Calculated properties

We ran r²SCAN+rVV10 on Mn2WSi in Fm-3m and found that its bulk modulus K is 306 GPa.